First-principles data

formula	space group	case	method	remark	result
CdAs	-	(010) film, about 8 Å thick, with Bi for the outermost As	HSE	-	calculated energy gap 0.71 eV
SnSSe	P3m1	sheet, 4 layers	RPBE+D3	doubtful	E$_{vac}$ − E$_{VBM}$ 5.99 eV
monoclinic ordered Cd$_{0.25}$Zn$_{0.75}$S$_{0.75}$Te$_{0.125}$Se$_{0.125}$	Pm	-	BLYP+D3	-	cell volume per atom 23.0 Å³/atom
hexagonal ordered Sr$_{0.5}$Ca$_{0.5}$Cu$_{5}$	P6/mmm	neutral H interstitial defect (H$_\text{i}$), 36-atom simulation cell, with respect to the elemental phases	GGA-PBE	-	defect formation enthalpy ΔH$_{f}$ 0.19 eV